compound  symmetry  case  theory  result
Tl-2212 (Ba2CaCu2Tl2O8)  -  at 4 GPa  PBEsol+DMFT  max. long-lived d moment (PM state) 0.114 Bohr magnetons; maximum equal-time d-shell moment 0.718 Bohr magnetons; quasiparticle mass enhancement 1.373
ZnNi5  Cmmm  -  PBEsol+DMFT  max. long-lived d moment (PM state) 0.249 Bohr magnetons; maximum equal-time d-shell moment 1.012 Bohr magnetons; quasiparticle mass enhancement 2.053
Nb3Co4Ag  P3m1  -  PBEsol+DMFT  max. long-lived d moment (PM state) 1.056 Bohr magnetons; maximum equal-time d-shell moment 1.744 Bohr magnetons; quasiparticle mass enhancement 2.002
FePd2  Pnma  -  PBEsol+DMFT  max. long-lived d moment (PM state) 2.900 Bohr magnetons; maximum equal-time d-shell moment 3.021 Bohr magnetons
Rh5Au  P4/mmm  on the lattice of Rh5Ni  PBEsol+DMFT  max. long-lived d moment (PM state) 0.142 Bohr magnetons; maximum equal-time d-shell moment 1.310 Bohr magnetons; quasiparticle mass enhancement 1.202
Ti2AuAl  I4/mmm  on the lattice of Hf2AuAl  PBEsol+DMFT  max. long-lived d moment (PM state) 0.574 Bohr magnetons; maximum equal-time d-shell moment 1.731 Bohr magnetons; quasiparticle mass enhancement 1.626
Ti4O5  I4/m  +2% uniaxial strain along [001]  PBEsol+DMFT  max. long-lived d moment (PM state) 0.180 Bohr magnetons; maximum equal-time d-shell moment 1.436 Bohr magnetons; quasiparticle mass enhancement 1.383
YFeI  P-3m1  on the lattice of YGaI  PBEsol+DMFT  max. long-lived d moment (PM state) 1.112 Bohr magnetons; maximum equal-time d-shell moment 2.100 Bohr magnetons; quasiparticle mass enhancement 2.553